Simulation summary

1. o-hafnium dioxide (Pca2₁, no. 29), V_Hf center, charge -1, spin 1/2, about C1 symmetry, nucleus: O with 1 O at 1.32 Å and 2 Hf at 2.26 to 2.39 Å, 1.32 Å from the atom with the most spin: DD-PBE0 on HSE06 geometries (remark: the state is in doubt; the electron may be partly the host's own) ¹⁷O Fermi contact term -35.7 MHz, anisotropic part b of the ¹⁷O hyperfine interaction (A∥ = a_iso + 2b) -58.9 MHz, oxygen-17 quadrupole coupling constant (QCC) -14.3 MHz, atomic spin population (Voronoi partitioning) 0.328 electrons
2. aqueous cleavage of the Si-O bond of Si(OPO(OH)2)(OSiH3)2-OSiH3 (a cluster model of SiO2) by F⁻, 3 further explicit waters, etchant at 1 mol/L, associative path: ωB97M-V/SMD//B3LYP-D4 (remark: this method missed its lab check) relative Gibbs energy of the pre-reactive complex (25 °C, separated reactants as zero) -18.1 kJ/mol, Gibbs free energy of the first transition state (Si-F bond formation and H transfer) relative to the separated reactants at 25 °C 1.1 kJ/mol, free energy ΔG of the reaction intermediate referenced to infinitely separated reactants (adduct, 25 °C) -25.1 kJ/mol, G_rel of transition state 2 (H transfer and Si–O bond rupture, 25 °C, zero at the isolated reactants) -1.0 kJ/mol, Gibbs free energy change from the separated reactants to the product complex at 25 °C -15.3 kJ/mol
3. the gas-phase dissociative electron attachment e⁻ + TaO2F → TaOF⁻ + O: r2SCAN-D4//ωB97X-D3(BJ) (remark: not checked against measurements) thermochemical threshold at 0 K 5.37 eV
4. hydroxylated monoclinic ZrO₂(-111) with 4.5 bridging OH nm⁻², tricarbonyl(trimethylenemethane)ruthenium adsorbed on a full inhibitor layer of butanal (bound by butanal + H* → C4H9O*; 3.0 per nm²), less one molecule per cell,, 1.33 nm² cell, gas at 10 Pa: transition-state theory on HSE06-D3(BJ)//r2SCAN+rVV10 (remark: not checked against measurements; with estimated vibrations) log10 of the equilibrium site occupancy (fraction of sites) by the intact molecule at 250 °C, neglecting reactions -4.6
5. glassy Ga₂O₃, Ga atom (bonded to 5 O; 3.59 Å from the defect) at an O vacancy holding one H (charge -1; as H on metal; the missing O was bonded to 3 Ga; nearest metals Ga at 1.6 Å, Ga at 1.9 Å, Ga at 2.4 Å, Ga at 3.2 Å and Ga at 3.5 Å): HSE06 on r2SCAN geometries (remark: such values missed their lab check; a learned potential made the glass; metals trap two of the electrons, and in HSE06 such forms are almost never as stable as charge +1) ⁷¹Ga quadrupole coupling constant (C_Q) -29.4 MHz
6. β-Si3N4(0001) with 6.0 NH2 and 6.0 NH per nm², C atom (in C2F3O2, which has no bond to the surface; bonded to 3 F and C) of reacted CF3COOH (split into C2F3O2 (with no bond to the surface) and H (on N)), coverage 0.67 per nm²: r2SCAN ΔSCF on r2SCAN+rVV10 geometries (remark: its lab check passed, but had no case like this; other products may be lower) C 1s binding energy (referenced to the vacuum level of the adsorbate-free surface, calibrated to one measured line) 295.99 eV
7. lutetium-doped wurtzite AlN (8.33% of cation sites), (0001) film at +2% biaxial strain, one quasi-random Al44Lu4N48 cell: r2SCAN meta-GGA (remark: the same calculation in r2SCAN+rVV10 missed its lab check) square of the thickness-mode electromechanical coupling factor k_t 14.3 %
8. InGaZnO₄ quenched into the amorphous state at 3 K ps⁻¹, Zn atom (bonded to 5 O; 2.26 Å from the defect) at an O vacancy holding one H (charge -1; as H on metal; the missing O was bonded to 1 In, 1 Ga and 2 Zn; nearest metals Ga at 1.2 Å, Ga at 1.7 Å, Ga at 2.8 Å, Zn at 3.0 Å and In at 3.3 Å): LAK on r2SCAN geometries (remark: such values missed their lab check; a learned potential made the glass; it may ionize in a larger cell; metals trap two of the electrons, and in HSE06 such forms are almost never as stable as charge +1; the sign means little, as η is near 1) ⁶⁷Zn C_Q -18.7 MHz
9. scandium trialuminide (Pm-3m, no. 221), unsupported (100) film with a thickness of 1.02 nm, made, 5 atomic layers, both faces Al-terminated, with 6 O atoms/nm² adsorbed in an ordered layer on the top face, 300 K, current along [011]: RPBE on rescaled r2SCAN geometries (remark: not checked against measurements) ballistic conductance divided by width (G_b/W) 5.72 G₀/nm, ballistic conductance normalised to cross-sectional area 0.428 ×10¹⁵ S/m², area-normalized ballistic conductance relative to bulk 0.763, bulk-normalized conductivity (CRTA, same τ as bulk) 0.654, ballistic conductance relative to the clean film along the same crystal direction 0.793
10. In-substituted SrTiO₃ perovskite (2 In replacing Ti, 1 O vacancy, 4-f.u. cell), lowest arrangement found, stress-free, space group Cm, pseudocubic axes a ≤ b ≤ c: DFT (PBEsol) (remark: the same calculation in PBEsol on the r2SCAN+rVV10 structure missed its lab check) ε_∞,aa 4.60, relative permittivity at optical frequencies for E ∥ b 4.41, high-frequency dielectric constant along c 4.61
11. amorphous In-Ga-Zn oxide (In:Ga:Zn = 2:1:2), O atom (bonded to 1 In, 1 Ga and 2 Zn; 2.98 Å from the defect) at an O vacancy holding one H (charge +1; as H on metal; the missing O was bonded to 1 In, 1 Ga and 1 Zn; nearest metals Ga at 1.6 Å, Zn at 2.0 Å, In at 2.4 Å, Zn at 3.5 Å and Zn at 3.7 Å): HSE06 on r2SCAN geometries (remark: such values missed their lab check; a learned potential made the glass; the sign means little, as η is near 1) C_Q(¹⁷O) -2.36 MHz
12. a (110) superlattice of rutile TiO2 and GeO2, 1 and 3 cation planes in turn, stress-free: DFT-LDA (remark: not checked against measurements) formation energy from 0.25 rutile TiO₂ and 0.75 rutile GeO₂ 19.7 meV per formula unit
13. a free-standing (100) film of 6 cation layers cut from monoclinic (P21/c) Hf0.5Zr0.5O2, Hf and Zr in alternate planes, with 4 H2O taken up on each face per 27 Å² cell: PBEsol on r2SCAN+rVV10 geometries (remark: not checked against measurements) ΔE vs. bulk m-phase (P21/c) and free H₂O at 0 K -285.5 meV per cation
14. first transition state in the aqueous cleavage of the Sn-O bond of Sn(OH)3-OGa(OH)2(H2O) (a cluster model of an oxide of In, Ga, Zn or Sn, such as IGZO or ITO) by HF, 3 further explicit waters, etchant at 1 mol/L, a path on which the metal first binds the new group; at this point: Sn-F forms: ωB97M-V/SMD//B3LYP-D4 Sn–O(leaving group) Wiberg bond index 0.41, charge of the central Sn in Knizia's intrinsic atomic orbital scheme 2.00 e, IAO charge on the leaving O -0.83 e, Wiberg bond order of the Sn–F bond being formed 0.04
15. wurtzite beryllium monoxide (P6₃mc, no. 186), Hᵢ–V_O complex, charge -1, atom: O with 4 Be at 1.58 to 1.70 Å, 2.0 Å from the defect: PBEsol ΔSCF on r2SCAN geometries (remark: such values missed their lab check) O 1s core-level binding energy shift from the defect-free crystal -1.12 eV
16. Ba-doped rock-salt MgO (1 Ba replacing Mg in 16 formula units), stress-free, space group Im-3m, pseudocubic axes a ≤ b ≤ c: DFT (PBEsol) (remark: not checked against measurements) lattice parameter a 4.333 Å, length of lattice vector b 4.333 Å, cell length c 4.333 Å, V_cell/Z 20.33 Å^3